rhombohedral Zr2VCo3 intermetallic in R-3m, no. 166, neutral missing vanadium atom, 24-atom cell by GGA-PBEsol → mean density of states in a window of roughly ±0.4 eV centred on EF 1.014 states/eV per atom
tetragonal Fe5Co2Rh intermetallic in I4/mmm, no. 139 by GGA-PBEsol → mean density of states in a window of roughly ±0.4 eV centred on EF 0.761 states/eV per atom, spin polarization near EF -47.23 %, largest atomic spin magnetic moment 2.771 Bohr magnetons, magnetocrystalline anisotropy energy (positive for an easy axis) 0.002 meV per atom, magnetocrystalline anisotropy constant K (K > 0 for an easy axis) 0.031 MJ/m³, atomic orbital magnetic moment (most magnetic element) 0.057 Bohr magnetons
tetragonal La2Au2Ga intermetallic in P4/mbm, no. 127, Sr substituting for La, 1 in 12 by optPBE-vdW → mean density of states in a window of roughly ±0.4 eV centred on EF 0.741 states/eV per atom
RuO2 in Pa-3, Se substituting for Ru, 25% Se by GGA-PBEsol → mean density of states in a window of roughly ±0.4 eV centred on EF 0.609 states/eV per atom
2H-NbS2 in P63/mmc, Mn substituting for Nb, 1 in 8 by rVV10 (remark: doubtful: the cells may be in different spin or electronic states, so their differences needn't come from the stated change) → mean density of states in a window of roughly ±0.4 eV centred on EF 0.586 states/eV per atom, spin polarization near EF -16.78 %, total magnetic moment per cell 1.223 Bohr magnetons
tetragonal scandium aluminum silicide (ScAl2Si) in I-4m2, no. 119, neutral missing Sc atom, 36-atom cell by r²SCAN → mean density of states in a window of roughly ±0.4 eV centred on EF 0.345 states/eV per atom
tetragonal titanium boride (Ti3B2) in P4/mbm, no. 127, neutral missing B atom, 30-atom cell by GAM → mean density of states in a window of roughly ±0.4 eV centred on EF 0.957 states/eV per atom
hexagonal yttrium germanide (Y5Ge3) in P6_3/mcm, no. 193 by GGA-PBEsol → mean density of states in a window of roughly ±0.4 eV centred on EF 0.643 states/eV per atom
monoclinic hafnium zirconium titanium nitride (HfZr5TiN7) in Cm, no. 8 by DFT-LDA → mean density of states in a window of roughly ±0.4 eV centred on EF 0.343 states/eV per atom
MoVS3Se in Pmm2, neutral Mo-on-V antisite (next to 2 S and 4 Se), 24-atom cell by HSE03 → mean density of states in a window of roughly ±0.4 eV centred on EF 0.340 states/eV per atom
tetragonal nickel chromium sulfide (NiCr2S4) in I4_1/amd, no. 141, Zn substituting for Ni, 1 in 4 by r²SCAN (remark: doubtful) → mean density of states in a window of roughly ±0.4 eV centred on EF 0.253 states/eV per atom, spin polarization near EF 91.89 %, total magnetic moment per cell 18 Bohr magnetons, largest atomic spin magnetic moment 2.835 Bohr magnetons
SrPdAg4 in F-43m by rVV10 (remark: doubtful: the average over energy may be far from the value at the Fermi level itself, and can even change the other way) → mean density of states in a window of roughly ±0.4 eV centred on EF 0.300 states/eV per atom
tetragonal barium niobium oxide (Ba2Nb5O9) in P4/mmm, no. 123 by WC → mean density of states in a window of roughly ±0.4 eV centred on EF 0.206 states/eV per atom
hexagonal calcium iridate (CaIrO3) in P6_322, no. 182, N substituting for O, 1 in 18 by r2SCAN+rVV10 → mean density of states in a window of roughly ±0.4 eV centred on EF 0.352 states/eV per atom
monoclinic zirconium cobalt sulfide (Zr2CoS4) in Cm, no. 8, P substituting for S (site 4 of 4), 5% P by GGA-PBEsol → mean density of states in a window of roughly ±0.4 eV centred on EF 0.503 states/eV per atom, spin polarization near EF -17.00 %, total magnetic moment per cell 2.247 Bohr magnetons, largest atomic spin magnetic moment 0.564 Bohr magnetons
orthorhombic Ba5Sr3Ca2Zn2 intermetallic in Imm2, no. 44 by GGA-PBEsol → mean density of states in a window of roughly ±0.4 eV centred on EF 1.292 states/eV per atom, Hill shear modulus 9.20 GPa, Young's modulus E in the Hill approximation 22.72 GPa, maximum zone-centre vibrational frequency of the computational cell 126.6 1/cm, alloy formation enthalpy from the P4/mmm parent compounds Ba4CaZn and Sr4CaZn -2.447 meV per atom, Voigt-Reuss-Hill Poisson ratio ν_VRH 0.235
Bi2Te3-type indium(III) telluride in R-3m, no. 166, Au substituting for In, 12.5% Au by r2SCAN+D3(BJ) → mean density of states in a window of roughly ±0.4 eV centred on EF 0.363 states/eV per atom
tetragonal Ta2MoPd intermetallic in P4/mmm, no. 123 by MS0 → mean density of states in a window of roughly ±0.4 eV centred on EF 0.778 states/eV per atom
ZrZnInAl in Pmmm, neutral In vacancy, 32-atom cell by BEEF-vdW → mean density of states in a window of roughly ±0.4 eV centred on EF 0.311 states/eV per atom
tetragonal ScAu4Zn3 intermetallic in P4/mmm, no. 123, neutral missing Zn atom (site 2 of 3), 32-atom cell by GGA-PBEsol → mean density of states in a window of roughly ±0.4 eV centred on EF 0.341 states/eV per atom
hexagonal C2 Ge1 Sn1 Ti4 in P-6m2, no. 187, Mg substituting for Sn, 1 in 4 by r2SCAN+SOC → mean density of states in a window of roughly ±0.4 eV centred on EF 0.393 states/eV per atom
Co2AgCu in P3m1, Mg substituting for Cu (next to 3 Ag and 9 Cu), 11.1% Mg by N12 → mean density of states in a window of roughly ±0.4 eV centred on EF 0.796 states/eV per atom, spin polarization near EF -57.14 %, total magnetic moment per cell 27.61 Bohr magnetons, largest atomic spin magnetic moment 1.608 Bohr magnetons
Sc3Zn4SnSi in P-6 by WC → mean density of states in a window of roughly ±0.4 eV centred on EF 0.393 states/eV per atom
tetragonal Y2TiPd9 intermetallic in P4/mmm, no. 123, neutral missing Y atom, 24-atom cell by GGA-PBEsol → mean density of states in a window of roughly ±0.4 eV centred on EF 0.742 states/eV per atom
monoclinic W5Mo7 intermetallic in C2/m, no. 12 by r2SCAN+SOC → mean density of states in a window of roughly ±0.4 eV centred on EF 0.514 states/eV per atom
ZrPd6Si4 in P-6m2, Cd substituting for Pd (11-fold site), 1 in 36 by r²SCAN → mean density of states in a window of roughly ±0.4 eV centred on EF 0.370 states/eV per atom
BaIrGe3 in I4mm by HSEsol → mean density of states in a window of roughly ±0.4 eV centred on EF 0.322 states/eV per atom
monoclinic lead tin selenide (PbSnSe3) in C2, no. 5 by GGA-PBEsol → mean density of states in a window of roughly ±0.4 eV centred on EF 0.257 states/eV per atom
Hf3TiSe6Te2 in P2/m, I substituting for Se (next to 3 Hf), 1 in 24 by optB88-vdW → mean density of states in a window of roughly ±0.4 eV centred on EF 0.352 states/eV per atom
triclinic C2 Hf3 N5 Nb4 in P1, no. 1, O substituting for N (site 3 of 5), 1 in 10 by DFT-LDA (remark: doubtful: the cells may differ in a second way, such as a distortion that only some of them made, so their differences needn't come from the stated change) → mean density of states in a window of roughly ±0.4 eV centred on EF 0.300 states/eV per atom
trigonal AgCuAl3 intermetallic in P-3m1, no. 164, Pd substituting for Ag, 1 in 8 by GGA-PBEsol → mean density of states in a window of roughly ±0.4 eV centred on EF 0.290 states/eV per atom
hexagonal barium gold tin arsenide (Ba2Au2SnAs) in P-6m2, no. 187, Ge substituting for As, 1 in 4 by HSE12s → mean density of states in a window of roughly ±0.4 eV centred on EF 0.467 states/eV per atom